optB88-vdW gives MgCd3TeS2Se (Pm) (remark: doubtful: it includes the strain energy of another functional's geometry) an energy of mixing from MgCd3S3Se and MgCd3Te3Se in the Pm structure of 20.93 meV/atom.